DFT results

| formula | symmetry | case | method | result |
|---|---|---|---|---|
| CGePbSi(11-20) | #160 | t_film = 3.9 Å | GGA-PBE | electron affinity 3.90 eV |
| Al2As3Ga(1 0 0) | #119 | t_film = 4.0 Å | TPSS | ionization energy 5.54 eV |